First-principles data

When the Th-Ga compound ThGa (No. 166) is calculated with PET-OMat-S (machine-learned potential) (remark: doubtful: it relaxed to a cell whose proportions differ from the given one's by over 8%), the E_f is -0.3 eV/atom.
When ruthenium cobalt nickel silicide (RuCoNiSi₆) (No. 107) is calculated with PET-OMat-S (machine-learned potential), the bulk modulus B0 is 149 GPa.